Simulation summary

In the lab, GaMnCo2 (Fm-3m) shows a saturation moment per atom of 1 μB (cubic Heusler). We ran PBE on Heusler GaMnCo2 [Fm-3m] and found that its net magnetic moment is 1.0 μB/atom.